## ZrO2:In (Pca2₁, 6.25% cation-site substitution, 1.56% of O sites vacant for charge balance), (001) film, in-plane biaxial strain 0%, a single quasi-random Zr30In2O63 configuration
HSE06 on r²SCAN+rVV10 geometries results
remark: not checked against measurements
calculated energy gap (counting any defect levels): 5.0 eV

## ZnInGaO4 (zinc indium gallium oxide) [No. 160], erbium atom occupying a gallium lattice site, ordered model, charge q = 0, n_def = 1×10²⁰ cm⁻³
PBEsol (partly with r²SCAN force constants) + T-matrix and Boltzmann transport results
remark: the same calculation in r2SCAN missed its lab check; the real, disordered material conducts heat much less well
average phonon-defect scattering rate at 0.5 THz due to the mass difference only: 0.012 ns⁻¹
average phonon-defect scattering rate at 1 THz due to the mass difference only: 0.22 ns⁻¹
average phonon-defect scattering rate at 1.5 THz due to the mass difference only: 1.4 ns⁻¹
average phonon-defect scattering rate at 2 THz due to the mass difference only: 5.5 ns⁻¹
average phonon-defect scattering rate at 3 THz due to the mass difference only: 16 ns⁻¹
average phonon-defect scattering rate at 4 THz due to the mass difference only: 42 ns⁻¹

## quartz (SiO2) [No. 154], interstitial copper atom paired with an aluminum atom occupying a silicon lattice site, charge +1, spin 1/2, about C1 symmetry, nucleus: Al with 4 O at 1.67 to 1.81 Å, part of the defect, 2.73 Å from the atom with the most spin
PBEsol on HSE06 geometries results
integrated spin magnetization in the atom's Voronoi volume: -0.002 electrons

## Al replacing Rh at the coincidence interface of RhAl(110) with O-terminated α-quartz SiO2(0001), substituting on the most open Rh site, one antisite atom per 1.25 nm², matched at 10:6 surface cells, rotated by 0°, SiO2 strained by 0.9% and -1.1%
r2SCAN results
remark: not checked against measurements; an idealized interface, with no sites tried inside the SiO2; the partner has distorted
impurity segregation energy with respect to a substitutional lattice site in bulk RhAl (negative if bound): -5.65 eV

## bare TiN(111), ending in Ti
r²SCAN on r²SCAN+rVV10 geometries results
E_vac − EF: 4.8 eV

## Ce-doped polar orthorhombic ZrO2 (Pca2₁) with Ce on 6.25% of cation sites, biaxially strained (0%) (001) film, one Zr30Ce2O64 special quasi-random supercell, monodomain state, direction 1 the long axis and direction 3 the polar axis, with P measured from fluorite
LDA results
remark: not checked against measurements
piezoelectric constant e33: -1.89 C m⁻²
piezoelectric constant e31: -1.12 C m⁻²
piezoelectric constant e32: -1.72 C m⁻²
piezoelectric constant e15: -0.13 C m⁻²
piezoelectric constant e24: 0.78 C m⁻²

## a-Si3N4 with 4.3 NH2/nm² and 4.3 NH/nm², reaction N-H* + RuCp2 → N-Ru(C5H5)* + CpH (RuCp2 = bis(cyclopentadienyl)ruthenium), simulation cell cross-section 1.16 nm²
HSE06-D3(BJ)//r²SCAN+rVV10 results
remark: not checked against measurements; its edge-sharing tetrahedra may be unusually reactive; one patch of a glass that a learned potential made; the slab has a lower form
energy of the adsorbed products relative to the separated reactants: 1.11 eV
reaction energy between isolated reactants and isolated products: 1.93 eV
desorption energy of the gaseous by-product: 0.82 eV

## ceria (CeO2) [No. 225], nitrogen atom occupying an oxygen lattice site
DD-RSH-CAM results
remark: r2SCAN misplaces the host's 4f levels; an unsure finite-size correction; this method missed its lab check
(5+/4+) CTL above the VBM: 1.79 eV
(5+/4+) CTL below the CBM: 3.34 eV